When the (101) surface plane of ZrV2Ga4 [I4/mmm] (12.0 Å slab) is calculated with r2SCAN+D3(BJ)-ATM, the density of states within about 0.2 eV of the Fermi level is 0.586 states/eV per atom.
When the (100) surface plane of ZrMnPt2 [I-4m2] (5.9 Å slab) is calculated with vdW-DF-C09, the magnetic moment is 0.91 μB/atom.
We ran r2SCAN+D3(BJ) on TlCl2Br [Cm] and found that its formation energy is -0.88 eV/atom.
When a Ni-for-Al substitution (Ni(Al)) in YPd2Al [P6_3/mmc] (1 in every 8 substituted) is calculated with DFT (PBEsol) (remark: doubtful), the substitution energy is 1.52 eV.
When Zr4GaSi [I422] is calculated with r2SCAN meta-GGA, the formation energy is -0.69 eV/atom.
When Ru substituting for Co (site 2 of 4) in Rh3Co7 [P-6m2] (14.3% Ru) is calculated with DFT (PBEsol), the density of states within about 0.4 eV of the Fermi level is 1.223 states/eV per atom, the spin polarisation near the Fermi level is -5.68 %, the net spin moment of the cell is 10.61 μB and the largest spin moment on one atom is 1.811 μB.
When a neutral vacant C site (Va(C)) in NaBa4CuC2O10 [I-42m] (supercell size: 36 atoms) is calculated with rev-vdW-DF2 (remark: doubtful), the calculated widest gap near the Fermi level is 1.348 eV.
When Sn substituting for Al in Mg6ZnAl [P-6m2] (1 in 6) is calculated with HSE06 hybrid DFT, the density of states within about 0.4 eV of the Fermi level is 0.326 states/eV per atom.
We ran r2SCAN meta-GGA on a neutral P vacancy (site 1 of 2) in RbNaMg2P2 [P4mm] (24-atom cell) (remark: doubtful) and found that its net spin moment of the cell is 1 μB.
We ran r2SCAN+D3(BJ)-ATM on V5Mo4 [I4/mmm] and found that its volume is 14.1 Å³/atom.
When the (001) surface plane of HfNi4P2 [P4_2/mnm] (8.8 Å slab) is calculated with HSE06 hybrid DFT (remark: doubtful: it includes the strain energy of another functional's geometry), the surface energy is 2.08 J/m2.
When the (100) surface plane of ordered In0.2Ga0.8P0.8Sb0.2 [Imm2] (4.0 Å slab) is calculated with HSE06 hybrid DFT, the calculated smallest direct gap is 2.273 eV.
When Cl substituting for N in Zr2InN [P63/mmc] (1 in 8) is calculated with r2SCAN meta-GGA, the lattice constant a is 3.323 Å, the lattice constant c is 14.97 Å, the mean distance from the doped site to its 6 nearest neighbours is 2.474 Å and the change in volume per atom is 2.349 %.
When a neutral vacant La site (Va(La)) in LaPt3Al2 [P6/mmm] (36-atom cell, chemical potentials of the pure elements) is calculated with DFT (PBEsol), the formation energy is 2.94 eV.
We ran r2SCAN meta-GGA on Sn substituting for W in SrWO4 [C2/c] (1 in 4) and found that its net spin moment of the cell is 2 μB and its largest spin moment on one atom is 0.784 μB.
We ran rev-vdW-DF2 on HfSn2S6 [C2/m] and found that its hole mass (harmonic mean over directions) is 0.556 m_e.
We ran HSEsol on the (110) surface plane of Ta2NbWC4 [P4mm] (11.1 Å slab) and found that its density of states within about 0.2 eV of the Fermi level is 0.338 states/eV per atom.
We ran r2SCAN+SOC on the (100) surface plane of BaZrWN4 [P2_1/m] (10.9 Å slab) and found that its ionization potential is 4.86 eV.
When CaZn2AlSi [I-4m2] is calculated with MS-B86bl, the density of states within about 0.4 eV of the Fermi level is 0.220 states/eV per atom.
We ran PBEsol+DMFT on FeNi2 [Cmcm] and found that its largest lasting moment of a d shell in the paramagnet is 2.397 μB and its largest instantaneous moment of a d shell is 2.671 μB.
We ran r2SCAN meta-GGA on a neutral vacant Nb site (Va(Nb)) (site 3 of 5) in Ta2Nb9 [C2/m] (supercell of 33 atoms, under niobium-rich conditions) and found that its formation energy is 3.01 eV.
We ran DFT-LDA on a P-for-Te substitution (P(Te)) (next to 3 Re) in TaRe3S4Te4 [R3m] (1 in every 16 substituted) and found that its density of states within about 0.4 eV of the Fermi level is 0.398 states/eV per atom.
We ran DFT (PBEsol) on neutral Mo on the Ag site (Mo(Ag)) (site 1 of 2) in Mo12PtAg2Al [P2/m] (supercell size: 32 atoms) and found that its density of states within about 0.4 eV of the Fermi level is 0.713 states/eV per atom.
We ran MS-B86bl on the (010) surface plane of RhCoCuAl3 [Amm2] (8.3 Å slab) (remark: doubtful: it includes the strain energy of another functional's geometry) and found that its surface energy is 1.63 J/m2.
When the (110) surface plane of ordered In0.5GaAl0.5Se3 [C2/c] (8.4 Å slab) is calculated with HSE12, the calculated smallest direct gap is 2.574 eV.
We ran vdW-DF-cx on Co2AgCu2 [P3m1] and found that its density of states within about 0.4 eV of the Fermi level is 0.750 states/eV per atom, its spin polarisation near the Fermi level is -48.32 % and its largest spin moment on one atom is 1.559 μB.
We ran PBEsol+U on the (100) surface plane of H2MnOCl2 [Pnma] (13.3 Å slab) and found that its magnetic moment is 0.83 μB/atom.
When the (100) surface of Y2Cu2O5 [C2/m] (22.9 Å film) is calculated with DFT-LDA, the work function is 5.41 eV.
We ran r2SCAN+rVV10 on a Li-for-Zn substitution (Li(Zn)) in Sc2ZnAl3 [Pmm2] (x_Li = 25%) and found that its density of states within about 0.4 eV of the Fermi level is 0.503 states/eV per atom.
When a Na-for-Zr substitution (Na(Zr)) in ordered Zr0.5Ti0.5Se2 [P2/m] (1 in every 4 substituted) is calculated with rVV10, the density of states within about 0.4 eV of the Fermi level is 0.403 states/eV per atom.
When Al substituting for W (10-fold site) in NbWS3Te [Pmm2] (1 in 4) is calculated with DFT-LDA, the density of states within about 0.4 eV of the Fermi level is 0.442 states/eV per atom.
We ran HISS on the (10-10) surface plane of gallium(III) fluoride [R-3c] (7.2 Å slab) and found that its ionization potential is 12.35 eV.